DFT results

With r2SCAN meta-GGA, we obtain for monoclinic ScSbS$_{3}$ (P2$_{1}$/m) an optical dielectric constant calculated with r2SCAN of 8.16.
Calculations on K2Pd3S4 (Fddd) with r2SCAN meta-GGA yield an optical dielectric constant calculated with r2SCAN of 6.52.
Calculations on orthorhombic Cd$_{2}$ZnO$_{3}$ (Imm2) with r2SCAN meta-GGA yield an optical dielectric constant calculated with r2SCAN of 7.31.
Calculations on orthorhombic magnesium diselenite (Pbcn) with r2SCAN meta-GGA yield an optical dielectric constant calculated with r2SCAN of 3.47.
Calculations on YAlSe3 (Pm) with r2SCAN meta-GGA yield an optical dielectric constant calculated with r2SCAN of 5.50.
With r2SCAN meta-GGA, we obtain for cubic magnesium scandium sulfide (Fd-3m) an optical dielectric constant calculated with r2SCAN of 5.74.
Calculations on monoclinic Mg$_{2}$HgTe$_{3}$ (Cc) with r2SCAN meta-GGA yield an optical dielectric constant calculated with r2SCAN of 6.59.
With r2SCAN meta-GGA, we obtain for trigonal Sr$_{4}$Nb$_{2}$O$_{9}$ (P-3c1) an optical dielectric constant calculated with r2SCAN of 3.72.
With r2SCAN meta-GGA, we obtain for tetragonal strontium bismuth niobium oxide (I4/mmm) an optical dielectric constant calculated with r2SCAN of 5.87.
With r2SCAN meta-GGA, we obtain for tolovkite (IrSbS) (P2$_{1}$3) an optical dielectric constant calculated with r2SCAN of 14.47.
Calculations on tetragonal HgBeSe$_{2}$ (I-42d) with r2SCAN meta-GGA yield an optical dielectric constant calculated with r2SCAN of 7.87.
Calculations on double perovskite strontium aluminum tantalate (Fm-3m) with r2SCAN meta-GGA yield an optical dielectric constant calculated with r2SCAN of 4.02.
With r2SCAN meta-GGA, we obtain for kesterite Cu$_{2}$BeSnSe$_{4}$ an optical dielectric constant calculated with r2SCAN of 11.04.
With r2SCAN meta-GGA, we obtain for chalcopyrite CuGaS2 (I-42d) an optical dielectric constant calculated with r2SCAN of 7.28. In the lab, CuGaS2 (I-42d) shows an electronic permittivity of 6.15 (298 K).
Calculations on orthorhombic Zn$_{2}$GaO$_{2}$N (Cmc2$_{1}$) with r2SCAN meta-GGA yield an optical dielectric constant calculated with r2SCAN of 4.70.
With r2SCAN meta-GGA, we obtain for monoclinic Li$_{2}$In$_{2}$GeS$_{6}$ (Cc) an optical dielectric constant calculated with r2SCAN of 4.91.